Calculated properties

orthorhombic Mn2C (Pnnm), ++−− spin pattern
functional: HSE12
calculated Eg: 0.0 eV

monoclinic ZrTeSe2 (Pm), lattice fixed to that of ZrTeS2
functional: HSE06+D3(BJ)
calculated Eg: 0.0 eV

tetragonal Ge3C2 (I-4m2)
functional: GFN1-xTB (tight binding)
calculated Eg: 0.0 eV

YRu2BP (Cmcm)
functional: HISS
calculated Eg: 0.0 eV

orthorhombic sulphur dioxide (Aea2), under uniaxial strain of +2% in the [010] direction
functional: B1WC
calculated Eg: 4.4 eV

monoclinic NbWS5 (P2_1/m), lattice fixed to that of NbWSe5
functional: TM
calculated Eg: 0.0 eV

Zr3PbC (Cmcm), -0.8% biaxial strain in the (010) plane
functional: r²SCAN
calculated Eg: 0.0 eV

Li5SbO5 (C2/m), on the lattice of Li5BiO5
functional: HSE06
calculated Eg: 4.5 eV

tetragonal Ta4Ru3Co (I4/mmm)
functional: r²SCAN
calculated Eg: 0.0 eV

tetragonal AgCdPS4 (I-4)
functional: EV93
calculated Eg: 2.5 eV

tetragonal Hf4MnPd3 (P4/mmm)
functional: LDA (VWN)
calculated Eg: 0.0 eV

orthorhombic OsGa2 (Fddd)
functional: HSE06
calculated Eg: 1.3 eV